{"compound": "ordered K1.5Na0.5PtC2", "space_group": "P6_3mc", "method": "r2SCAN", "ρ [g/cm3]": 4.28, "energy relative to competing phases [meV atom⁻¹]": 54, "atomisation energy per atom [eV atom⁻¹]": 4.66}
{"compound": "barium zinc pyrophosphate (BaZnP2O7)", "space_group": "C2", "method": "r2SCAN", "net magnetic moment μ [μB/atom]": 0.00}
{"compound": "CsWOF5", "space_group": "Imm2", "method": "DD-r2SCANH with spin-orbit coupling", "DD-r²SCANH E_g(min. direct) − E_g(fundamental) [eV]": 0.00}
{"compound": "Ti2Sb", "space_group": "I4/mmm", "method": "r2SCAN", "mean atomic volume [Å³/atom]": 18.9}
{"compound": "K4Pb3Bi3Se10", "space_group": "C2/m", "method": "the learned potential PET-MAD, at its own relaxed structure and not DFT's", "mean atomic volume of the MLFF-optimized structure [Å³/atom]": 30.66, "MLIP formation energy (MLIP-relaxed structures) [eV atom⁻¹]": -0.865, "formation energy with respect to competing phases, with relaxations and energies from the same ML interatomic potential [meV atom⁻¹]": 19}
{"compound": "Mg2Ta7H11", "space_group": "C2", "method": "r2SCAN", "energy relative to competing phases [meV atom⁻¹]": 32, "density of states at the Fermi energy [per eV per atom]": 0.17}
{"compound": "ordered Ta0.5Nb0.5Ir", "space_group": "P4/mmm", "method": "r2SCAN", "formation energy from the elements [eV atom⁻¹]": -0.62}
{"compound": "Co2CrCl6", "space_group": "Pnnm", "method": "r2SCAN+U+rVV10", "net magnetic moment μ [μB/atom]": 0.00}
{"compound": "Co2SnGeS6", "space_group": "P42cm", "method": "r2SCAN", "mean atomic volume [Å³/atom]": 22.8}
{"compound": "NiMn(OH)6", "space_group": "P1", "method": "r2SCAN+U+rVV10", "mean atomic volume [Å³/atom]": 6.9}
{"compound": "NiAs-type manganese(II) selenide", "method": "r2SCAN", "ρ [g/cm3]": 5.63, "atomisation energy per atom [eV atom⁻¹]": 3.80, "expt.": "MnSe (Fm-3m): density 5.59 g/cm³, cohesive energy 680 kJ/mol (heats of formation)"}
{"compound": "Sc2CdAl", "space_group": "Fm-3m", "method": "r2SCAN", "mean atomic volume [Å³/atom]": 20.6}